Within r²SCAN, the (10-10) facet of Rb2LiCrBr6 in P-3m1 (6.3 Å thick layer) is found to have a largest spin moment on one atom of 2.962 μB.
Within r²SCAN, the (110) facet of Mg3HfNi4 in P4/mmm (8.7 Å thick layer) is found to have a work function of 3.97 eV.
The (100) facet of Ca4Zn3In in I4/mmm (10.4 Å thick layer) was studied in LDA, where its work function equals 2.41 eV.
Within PBEsol, the (10-10) facet of Y6MnSn2 in P-62m (14.0 Å thick layer) is found to have a surface energy of 1.13 J/m2.
Within PET-OMat-S (machine-learned potential), the (110) facet of TiVZn4 in P4/mmm (9.6 Å thick layer) is found to have a surface energy of 1.41 J/m2.
The neutral point defect V_Ni in NiAlSn in F-43m (periodic cell with 24 atoms) was studied in SCAN+rVV10, where its density of states within about 0.4 eV of the Fermi level equals 0.334 states/eV per atom.
Within r²SCAN, the point defect Ti_Nb in SrAlNbO5 in C2/c (1 in every 4 substituted) is found to have a net spin moment of the cell of 1 μB and a largest spin moment on one atom of 0.184 μB.
The (110) surface of Ba4Mg3Ag in P4/mmm (11.9 Å film) was studied in r²SCAN, where its mean distance to the nearest neighbour equals 3.528 Å, its distance between the film's outermost nuclei equals 9.715 Å and its shortest distance between two atoms equals 3.358 Å.
The point defect C_N (next to 1 Al and 3 Ga) in Ga3AlN2P2 in P3m1 (1 in every 8 substituted) was studied in SevenNet-0+D3(BJ) (machine-learned potential), where its substitution energy equals 1.49 eV.
Within r²SCAN, In5AlN5As in P3m1 is found to have a lattice constant a of 3.562 Å and a lattice constant c of 17.88 Å.
Within HSE06, Ta substituting for Nb in cubic perovskite BaNbO3 in Pm-3m (1 in 8) (remark: doubtful: the k-mesh, or the interpolation on it, may be too coarse) is found to have a density of states within about 0.4 eV of the Fermi level of 0.238 states/eV per atom.
Within LDA, the point defect Ge_C in Ti2C in I41/amd (1 in every 8 substituted) (remark: doubtful: it includes the strain energy of another functional's geometry) is found to have a substitution energy of 3.19 eV.